Simulation summary

Li6RuH8 (Fm-3m) by r²SCAN => shortest Ru–H bond length 1.73 angstrom, shortest Li–H bond length 1.99 angstrom
SrLa(BO3)2 (C2/c) by r²SCAN => theoretical density 4.14 g/cc
K<sub>2</sub>Co(OH)<sub>6</sub> (R-3) by r2SCAN+U => highest spin moment in any atom-centred sphere 1.01 μB
Ca<sub>6</sub>Pd<sub>5</sub>Ag (Cmmm) by r²SCAN => lightness in the CIE L*a*b* color space 86, CIELAB a* 3, CIELAB yellow-blue coordinate b* 16, CIELAB chroma C* 16